At the r2SCAN meta-GGA level, Li substituting for Mg in Mg2Pt9Ni [P4/mmm] (1 in 8) (remark: doubtful) shows a net magnetic moment of the simulation cell (spin only) of 4.832 μ_B.
According to OFR2, a neutral vanadium antisite on the gallium site in V2FeGa [Ama2] (32-atom cell, μi = μi(pure element)) (remark: doubtful: it includes the strain energy of another functional's geometry) has a defect formation energy of 0.8 eV.